Computed values

compound & symmetry & system & theory & remark & result \\
\hline
V₂Mo & - & thin (110)-oriented layer, approximately 11 Å thick & DFT-PBEsol & - & mean density of states in a window of roughly ±0.2 eV centred on E_F 1.058 states/eV per atom \\
(110) Co₄Cu surface & I4/m, tetragonal & t_film = 11.7 Å & r²SCAN+rVV10 & - & calculated bandgap energy 0.00 eV \\
La₈As₅S₃ & R3̄m, rhombohedral & - & DFT (r2SCAN) & - & mean density of states in a window of roughly ±0.4 eV centred on E_F 0.342 states/eV per atom; Voigt–Reuss–Hill shear modulus 44.19 GPa; VRH Young's modulus 110.5 GPa; C11 130.2 GPa; C12 39.64 GPa; C13 53.11 GPa \\
CaNb₁₁Au₄ & C2, monoclinic & dopant pair: middle & r²SCAN+SOC & doubtful: it includes the strain energy of another functional's geometry & defect pairing energy (negative when pairing is favourable) -0.114 eV \\
Tl2PdHgCl6 & C2/m & - & HSE12s & - & calculated minimum vertical band gap 3.337 eV; directional harmonic mean hole mass ⟨1/m_h*⟩⁻¹ 1.546 m_e \\
(100) ordered SnS₀.₂Se₀.₈ surface & I4/mmm, tetragonal & t_film = 4.2 Å & DFT (LDA) & doubtful: it includes the strain energy of another functional's geometry & specific surface energy 0.30 J/m² \\
Tl₅Te₂Br & I4/mcm, tetragonal & - & DD-r²SCANH & - & calculated largest gap near E_F 0.731 eV; calculated energy of the lowest unoccupied state relative to the highest occupied state 0.731 eV \\
BaSrCa₄P₂Sb₂ & I4mm, tetragonal & - & AM05 & - & electron effective mass m* 0.39 m_e \\
NbVW₂ & F4̄3m, cubic & - & r²SCAN+rVV10 & - & mean density of states in a window of roughly ±0.4 eV centred on E_F 0.824 states/eV per atom \\
MgSc2RuC & P4/mmm & neutral Mg interstitial, 30-atom cell & r²SCAN+SOC & - & mean density of states in a window of roughly ±0.4 eV centred on E_F 0.422 states/eV per atom \\
pyrochlore La₂Sn₂O₇ & - & bromine substitutional on oxygen (next to 4 La), 1 out of 28 & DFT (r2SCAN) & - & lattice parameter a 10.92 Å; ⟨d⟩ from the doped site to its 4 NNs 2.757 Å; per-atom volume change ΔV/V_0 5.428 % \\
(112̄0) CoAg₂Cu surface & R3m, rhombohedral & t_film = 6.8 Å & hybrid DFT (HSE06) & doubtful: it includes the strain energy of another functional's geometry & specific surface energy 0.95 J/m² \\
Zr₆CN & P3̄1c, trigonal & boron substitutional on nitrogen, 1 out of 4 & PET-MAD-S 1.6 (machine-learned potential) & - & substitution energy 3.39 eV \\
YCu₂Zn & Pnma, orthorhombic & - & HSE12+SOC & - & mean density of states in a window of roughly ±0.4 eV centred on E_F 0.373 states/eV per atom \\
Hf₃Ti₂Se₉Te & P3m1, trigonal & - & DFT (r2SCAN) & - & mean density of states in a window of roughly ±0.4 eV centred on E_F 0.209 states/eV per atom \\
Y₄InSe₃ & I4/mmm, tetragonal & neutral missing indium atom, calculated in a cell of 32 atoms & hybrid DFT (HSE06) & - & mean density of states in a window of roughly ±0.4 eV centred on E_F 0.321 states/eV per atom \\
BaV2O6 & C2/m & (010) surface, 3.7 Å film & MS0 & - & calculated bandgap energy 3.08 eV \\
Cs₂PdH₄ & P4₂/mnm, tetragonal & - & WC & - & volume per atom 23.4 Å³/atom \\
ordered GaP₀.₈Sb₀.₂ & Cm, monoclinic & cadmium substitutional on gallium (site 3 of 5), 1 out of 15 & hybrid DFT (HSE06) & - & calculated largest gap near E_F 0.723 eV; calculated energy of the lowest unoccupied state relative to the highest occupied state 0.000 eV \\
NbSiSe & P4/nmm, tetragonal & zinc substitutional on silicon, 1 out of 8 & rev-vdW-DF2 & doubtful: it includes the strain energy of another functional's geometry & substitution energy 0.72 eV \\
(101̄0) Sc₂Au₄ZnGa surface & R3̄m, rhombohedral & t_film = 6.6 Å & hybrid DFT (HSE06) & - & mean density of states in a window of roughly ±0.2 eV centred on E_F 0.404 states/eV per atom \\
RbGaP & C2/m, monoclinic & - & DFT (r2SCAN) & - & volume per atom 25.6 Å³/atom \\
HfZrSn₂S₈ & I4̄m2, tetragonal & neutral missing tin atom (site 1 of 2), 24-atom supercell, referenced to the pure elements & vdW-DF3-opt2 & doubtful: it includes the strain energy of another functional's geometry & energy of formation 3.35 eV \\
2H β-GaSe & - & iron substitutional on gallium, 1 out of 16 & rev-vdW-DF2 & doubtful: the moment doesn't fit the electron count, so bands are partly filled on this k-mesh & net μ_spin per cell 3.465 Bohr magnetons; highest spin moment of any atom 3.004 Bohr magnetons \\